First-principles data

rhombohedral GaSCl [#160]
functional: N12
remark: doubtful: it includes the strain energy of another functional's geometry
formation enthalpy: -0.9 eV/atom

rhombohedral TiW2Mo4Al [#160], R3m ordered phase, 75% dissimilar pairs
functional: PET-OMat-S (machine-learned potential)
formation enthalpy: -0.1 eV/atom

orthorhombic ZrCrSb [#62], uniaxial strain ε = +1.6% along [010]
functional: r2SCAN+rVV10
mean atomic volume: 20 Å³ per atom

CsRbCaH4 [Cmcm]
functional: rVV10
computed E_gap: 3.0 eV

tetragonal BaFeO2H [#123]
functional: PBEsol
mean atomic volume: 12 Å³ per atom

tetragonal Fe2Co5Ni [#139], uniaxial [001] strain of -3%, laterally clamped
functional: LDA
density of electronic states g(E) within roughly 0.2 eV on either side of the Fermi level: 1.485 states/eV per atom
spin polarisation of the electronic states near the Fermi level: 0.81 %
largest single-site spin moment (m_max): 2.190 μ_B
MAE (positive for easy axis): -0.037 meV per atom
uniaxial magnetocrystalline anisotropy constant Ku (positive for easy axis): -0.599 MJ/m³
local orbital moment on the most magnetic species: 0.047 μ_B

monoclinic strontium dioxide (SrO2) [#15]
functional: PBEsol
remark: doubtful: the differences between the cells may be largely numerical noise or rounding
orientationally averaged effective hole mass (harmonic average): 1.642 m_e

Cs2BeSi [Cmcm]
functional: PET-OMat-S (machine-learned potential)
formation enthalpy: 0.2 eV/atom